Simulation summary

compound; symmetry; theory; result
Cs2NaScH6; Fm-3m; DFT-HSE06; calculated minimum vertical gap between the valence and conduction bands 4.18 eV
monoclinic aluminum orthovanadate (AlVO4); P2/c; DFT-HSE06; calculated minimum vertical gap between the valence and conduction bands 2.86 eV
rhombohedral NaCdBr3; R3c; DFT-HSE06; calculated minimum vertical gap between the valence and conduction bands 3.39 eV
rhombohedral PbHgO2; R-3m; optB86b-vdW; calculated minimum vertical gap between the valence and conduction bands 1.80 eV
cubic Cs2SeI6; Fm-3m; DFT-HSE06; calculated minimum vertical gap between the valence and conduction bands 1.65 eV
triclinic NH4B9N9(BF3)(B2F7); P1; DFT-HSE06; calculated minimum vertical gap between the valence and conduction bands 5.41 eV
triclinic Sr2BiTaO6; P-1; DFT-HSE06; "calculated minimum vertical gap between the valence and conduction bands 3.82 eV; calculated band gap in the presence of spin-orbit coupling 3.24 eV; D_calc 7.42 g/cm³; decomposition energy ΔE_d (compound minus competing phases) 38 meV atom⁻¹"
PbPtF8; C2; DFT-HSE06; calculated minimum vertical gap between the valence and conduction bands 3.05 eV
rhombohedral cadmium zirconate (CdZrO3); R3c; DFT-HSE06; calculated minimum vertical gap between the valence and conduction bands 4.22 eV
cubic Mn3GeS4; Pm-3m; DFT-HSE06; calculated minimum vertical gap between the valence and conduction bands 0.35 eV
rhombohedral K4BaBi2; R3m; DFT-HSE06; calculated minimum vertical gap between the valence and conduction bands 0.89 eV
monoclinic antimony oxysulfide (Sb2OS2); P2_1/m; DFT-HSE06; calculated minimum vertical gap between the valence and conduction bands 0.65 eV